First-principles data

formula  space group  case  method  result
V₅Co  P2/m, monoclinic  -  BEEF-vdW  DOS within ~0.4 eV of E_F 1.213 states/eV per atom
Ta₂Se  P4/nmm, tetragonal  -1.6% uniaxial strain along [110]  r²SCAN+D3(BJ)  DOS within ~0.2 eV of E_F 0.613 states/eV per atom; strain energy E_s 4.291 meV per atom; axial stress under uniaxial loading (tensile positive) -4.450 GPa
ZrCuGa₂  P4/mmm, tetragonal  at 1.5 GPa  DFT (LDA)  theoretical band gap 0.0 eV
LuSi₂NbO₈  I4̄m2, tetragonal  -  PET-OMAD-S (machine-learned potential)  B_0 209 GPa
IrAg₂CuAl₄  P3m1, trigonal  -  DFT (r2SCAN)  softest optical mode frequency at q = 0 (negative if unstable) 42.35 cm-1
Zr3S2Se4  P-3m1  +2% biaxial strain in the (0001) plane, other dimensions held  HISS  theoretical band gap 1.6 eV
Zn₂InGa₃O₈  R3̄m, rhombohedral  -  SevenNet-0 (machine-learned potential)  second-order elastic constant C44 52.54 GPa; VRH Poisson's ratio 0.333; longitudinal sound velocity v_l (polycrystalline) 6.284 km s⁻¹; transverse sound velocity v_t of the polycrystalline aggregate 3.143 km s⁻¹; elastic-constant Debye temperature T_D 465.9 K
NaCuS  P6₃/mmc, hexagonal  -  hybrid DFT (HSE06)  theoretical band gap 1.5 eV
Ga₄PAs₂Sb  Pmm2, orthorhombic  -  PET-MAD-S 1.6 (machine-learned potential)  softest optical mode frequency at q = 0 (negative if unstable) 65.93 cm-1; Tr(κ_L)/3 at 300 K 22.98 W m⁻¹ K⁻¹; average lattice thermal conductivity of the isotopically pure crystal at 300 K 23.48 W m⁻¹ K⁻¹
W2GaC  R3m  -1.2% biaxial strain in the (0001) plane  vdW-DF-cx  DOS within ~0.2 eV of E_F 0.585 states/eV per atom; mean Fermi speed 3.995 10⁵ m/s
Mg5SeS2Te2  Imm2  -  DD-RSH-CAM  theoretical band gap 3.2 eV
GaAlBAs₃  P3m1, trigonal  -  WC  enthalpy of formation -0.1 eV per atom